* amorphous Ga2O3, O atom (bonded to 3 Ga; 2.76 Å from the defect) at an O vacancy holding one H (charge -1; as H on metal; the missing O was bonded to 3 Ga; nearest metals Ga at 1.9 Å, Ga at 1.9 Å, Ga at 2.0 Å, Ga at 2.6 Å and Ga at 3.2 Å): r2SCAN (remark: not checked against measurements; a learned potential made the glass; metals trap two of the electrons; without the cell's charged background, about 0.2 eV higher per unit of positive charge; with the core hole its sign may differ) initial-state O 1s core-level binding energy shift relative to the O average in the defect-free film -0.02 eV, initial-state oxygen 1s core-electron binding energy minus that of the same atom without the defect 0.10 eV
* a-In–Ga–Zn–O with cation ratio In:Ga:Zn = 1:3:6, O atom (bonded to 4 Zn; 2.45 Å from the defect) at interstitial H (charge -1; as a hydroxyl; nearest metals Zn at 2.4 Å, Zn at 2.4 Å, Ga at 2.6 Å, In at 2.7 Å and Ga at 3.0 Å): r2SCAN (remark: not checked against measurements; a learned potential made the glass; metals trap two of the electrons, and in HSE06 such forms are almost never as stable as charge +1; includes a lasting rearrangement of the glass; without the cell's charged background, about 0.2 eV higher per unit of positive charge; with the core hole its sign may differ) initial-state O 1s core-level binding energy shift relative to the O average in the defect-free film -0.45 eV, initial-state oxygen 1s core-electron binding energy minus that of the same atom without the defect -0.72 eV
* a-In–Ga–Zn–O with cation ratio In:Ga:Zn = 2:1:3, O atom (bonded to 2 In and 2 Zn; 2.74 Å from the defect) at an O vacancy (charge +2; the missing O was bonded to 2 In and 2 Zn; nearest metals Zn at 2.1 Å, In at 2.3 Å, In at 2.3 Å, Zn at 2.4 Å and Zn at 3.5 Å): r2SCAN (remark: not checked against measurements; a learned potential made the glass; without the cell's charged background, about 0.2 eV higher per unit of positive charge; with the core hole its sign may differ) initial-state O 1s core-level binding energy shift relative to the O average in the defect-free film -0.05 eV, initial-state oxygen 1s core-electron binding energy minus that of the same atom without the defect 0.40 eV
* amorphous InZnO_x (In/Zn = 1/2), O atom (bonded to 2 In and 2 Zn; 3.68 Å from the defect) at interstitial H (charge -1; as a hydroxyl; nearest metals Zn at 2.2 Å, Zn at 2.4 Å, Zn at 2.5 Å, Zn at 2.5 Å and Zn at 2.6 Å): r2SCAN (remark: not checked against measurements; a learned potential made the glass; it may ionize in a larger cell; metals trap two of the electrons, and in HSE06 such forms are almost never as stable as charge +1; includes a lasting rearrangement of the glass; without the cell's charged background, about 0.2 eV higher per unit of positive charge; with the core hole its sign may differ) initial-state O 1s core-level binding energy shift relative to the O average in the defect-free film 0.35 eV, initial-state oxygen 1s core-electron binding energy minus that of the same atom without the defect -0.15 eV
* amorphous InZnO_x (In/Zn = 1/3), O atom (bonded to 4 In; 2.74 Å from the defect) at an O vacancy (charge +2; the missing O was bonded to 2 In and 2 Zn; nearest metals Zn at 2.1 Å, Zn at 2.5 Å, In at 2.5 Å, Zn at 2.9 Å and In at 2.9 Å): r2SCAN (remark: not checked against measurements; a learned potential made the glass; includes a lasting rearrangement of the glass; without the cell's charged background, about 0.2 eV higher per unit of positive charge; with the core hole its sign may differ) initial-state O 1s core-level binding energy shift relative to the O average in the defect-free film 0.19 eV, initial-state oxygen 1s core-electron binding energy minus that of the same atom without the defect 0.19 eV
* amorphous In-Ga-Zn oxide (In:Ga:Zn = 3:1:1), O atom (bonded to 2 In and 1 Ga; 2.77 Å from the defect) at an O vacancy holding two H (charge 0; as two H on metals; the missing O was bonded to 2 In and 1 Ga; nearest metals In at 1.8 Å, Ga at 2.0 Å, In at 2.9 Å, Zn at 3.1 Å and In at 3.3 Å): r2SCAN (remark: not checked against measurements; a learned potential made the glass; includes a lasting rearrangement of the glass; with the core hole its sign may differ) initial-state O 1s core-level binding energy shift relative to the O average in the defect-free film 0.25 eV, initial-state oxygen 1s core-electron binding energy minus that of the same atom without the defect 0.16 eV
* amorphous GaZnO_x (Ga/Zn = 1/5), O atom (bonded to 3 Zn; to 1 Ga and 3 Zn without the defect; 3.71 Å from the defect) at interstitial H (charge +1; as a hydroxyl; nearest metals Zn at 2.6 Å, Zn at 2.6 Å, Zn at 2.7 Å, Zn at 3.1 Å and Ga at 3.4 Å): r2SCAN (remark: not checked against measurements; a learned potential made the glass; includes a lasting rearrangement of the glass; without the cell's charged background, about 0.2 eV higher per unit of positive charge; with the core hole its sign may differ) initial-state O 1s core-level binding energy shift relative to the O average in the defect-free film -0.67 eV, initial-state oxygen 1s core-electron binding energy minus that of the same atom without the defect -0.93 eV
* amorphous In-Ga oxide (In:Ga = 1:2), O atom (bonded to 2 In and 2 Ga; 3.29 Å from the defect) at interstitial H (charge -1; as a hydroxyl; nearest metals Ga at 2.4 Å, In at 2.6 Å, Ga at 2.7 Å, Ga at 2.8 Å and Ga at 3.1 Å): r2SCAN (remark: not checked against measurements; a learned potential made the glass; metals trap two of the electrons, and in HSE06 such forms are almost never as stable as charge +1; includes a lasting rearrangement of the glass; without the cell's charged background, about 0.2 eV higher per unit of positive charge; with the core hole its sign may differ) initial-state O 1s core-level binding energy shift relative to the O average in the defect-free film -0.36 eV, initial-state oxygen 1s core-electron binding energy minus that of the same atom without the defect 0.00 eV
* a-In–Ga–Zn–O with cation ratio In:Ga:Zn = 2:3:1, O atom (bonded to 1 In, 1 Ga and 1 Zn; 2.71 Å from the defect) at interstitial H (charge -1; as H on metal; nearest metals In at 1.9 Å, In at 2.0 Å, Ga at 2.7 Å, In at 3.1 Å and Zn at 3.2 Å): r2SCAN (remark: not checked against measurements; a learned potential made the glass; usually not the lowest form at this charge; includes a lasting rearrangement of the glass; without the cell's charged background, about 0.2 eV higher per unit of positive charge; with the core hole its sign may differ) initial-state O 1s core-level binding energy shift relative to the O average in the defect-free film -0.35 eV, initial-state oxygen 1s core-electron binding energy minus that of the same atom without the defect -0.18 eV
* a-In–Ga–Zn–O with cation ratio In:Ga:Zn = 1:2:1, O atom (bonded to 2 In and 2 Ga; 2.98 Å from the defect) at an O vacancy holding one H (charge -1; as H on metal; the missing O was bonded to 1 In, 1 Ga and 1 Zn; nearest metals Zn at 1.7 Å, Ga at 1.9 Å, In at 2.6 Å, Ga at 3.0 Å and Ga at 3.4 Å): r2SCAN (remark: not checked against measurements; a learned potential made the glass; it may ionize in a larger cell; metals trap two of the electrons, and in HSE06 such forms are almost never as stable as charge +1; without the cell's charged background, about 0.2 eV higher per unit of positive charge; with the core hole its sign may differ) initial-state O 1s core-level binding energy shift relative to the O average in the defect-free film 0.10 eV, initial-state oxygen 1s core-electron binding energy minus that of the same atom without the defect -0.10 eV
* amorphous GaZnO_x (Ga/Zn = 1/2), O atom (bonded to 2 Ga and 2 Zn; 3.77 Å from the defect) at an O vacancy (charge +2; the missing O was bonded to 1 Ga and 3 Zn; nearest metals Zn at 2.1 Å, Ga at 2.3 Å, Zn at 2.5 Å, Zn at 2.7 Å and Zn at 2.9 Å): r2SCAN (remark: not checked against measurements; a learned potential made the glass; includes a lasting rearrangement of the glass; without the cell's charged background, about 0.2 eV higher per unit of positive charge; with the core hole its sign may differ) initial-state O 1s core-level binding energy shift relative to the O average in the defect-free film 0.05 eV, initial-state oxygen 1s core-electron binding energy minus that of the same atom without the defect 0.21 eV
* amorphous GaZnO_x (Ga/Zn = 2/1), O atom (bonded to 2 Ga and 1 Zn; 3.17 Å from the defect) at an O vacancy (charge +2; the missing O was bonded to 3 Ga; nearest metals Ga at 1.7 Å, Ga at 1.9 Å, Ga at 2.5 Å, Ga at 3.3 Å and Zn at 3.3 Å): r2SCAN (remark: not checked against measurements; a learned potential made the glass; includes a lasting rearrangement of the glass; without the cell's charged background, about 0.2 eV higher per unit of positive charge; with the core hole its sign may differ) initial-state O 1s core-level binding energy shift relative to the O average in the defect-free film 0.34 eV, initial-state oxygen 1s core-electron binding energy minus that of the same atom without the defect 0.32 eV
* amorphous InGaO_x (In/Ga = 1/1), O atom (bonded to 2 In and 2 Ga; 2.61 Å from the defect) at an O vacancy (charge 0; the missing O was bonded to 3 In and 1 Ga; nearest metals In at 1.6 Å, In at 2.0 Å, Ga at 2.4 Å, In at 2.4 Å and In at 3.7 Å): r2SCAN (remark: not checked against measurements; a learned potential made the glass; with the core hole its sign may differ) initial-state O 1s core-level binding energy shift relative to the O average in the defect-free film 0.50 eV, initial-state oxygen 1s core-electron binding energy minus that of the same atom without the defect 0.19 eV
* amorphous In-Ga oxide (In:Ga = 2:1), O atom (neighbours Ga at 1.86 Å (which has 3 O), In at 2.06 Å (5 O), In at 2.11 Å (5 O); 2.39 Å from the defect) at an O vacancy (charge 0; the missing O was bonded to 2 In and 1 Ga; nearest metals Ga at 1.6 Å, In at 1.9 Å, In at 2.6 Å, Ga at 3.1 Å and In at 3.6 Å): r2SCAN (remark: not checked against measurements; a learned potential made the glass; with the core hole its sign may differ) initial-state O 1s core-level binding energy shift relative to the O average in the defect-free film -0.16 eV, initial-state oxygen 1s core-electron binding energy minus that of the same atom without the defect 0.34 eV
* a-In–Ga–Zn–O with cation ratio In:Ga:Zn = 1:4:1, O atom (neighbours Ga at 1.87 Å (which has 4 O), Ga at 1.94 Å (4 O), Ga at 2.07 Å (5 O), In at 2.43 Å (6 O); 3.42 Å from the defect) at an O vacancy holding one H (charge +1; as H on metal; the missing O was bonded to 1 In, 1 Ga and 2 Zn; nearest metals Zn at 1.9 Å, Zn at 1.9 Å, In at 2.2 Å, Ga at 2.5 Å and Ga at 3.6 Å): r2SCAN (remark: not checked against measurements; a learned potential made the glass; without the cell's charged background, about 0.2 eV higher per unit of positive charge; with the core hole its sign may differ) initial-state O 1s core-level binding energy shift relative to the O average in the defect-free film 0.95 eV, initial-state oxygen 1s core-electron binding energy minus that of the same atom without the defect 0.78 eV
* amorphous InGaZnO₄ quenched at 3 K/ps, O atom (bonded to 2 Ga and 1 Zn; 3.41 Å from the defect) at an O vacancy (charge +2; the missing O was bonded to 1 Ga and 2 Zn; nearest metals Zn at 2.1 Å, Ga at 2.1 Å, Zn at 2.9 Å, In at 2.9 Å and Ga at 3.1 Å): r2SCAN (remark: not checked against measurements; a learned potential made the glass; includes a lasting rearrangement of the glass; without the cell's charged background, about 0.2 eV higher per unit of positive charge; with the core hole its sign may differ) initial-state O 1s core-level binding energy shift relative to the O average in the defect-free film -0.01 eV, initial-state oxygen 1s core-electron binding energy minus that of the same atom without the defect -0.11 eV